tetragonal N2Sr2Zn (I4/mmm, tetragonal) / TASK / average electron effective mass: 0.61 m0
LiF (Fm-3m), -0.5% biaxial strain in the (111) plane / SCAN / average electron effective mass: 0.87 m0
rhombohedral Al3Ba3Ge2H3Si (R3, rhombohedral) / PBE / average electron effective mass: 0.25 m0
tetragonal AlBP2 (P-4m2, tetragonal), at 5 GPa / r²SCAN / average electron effective mass: 0.44 m0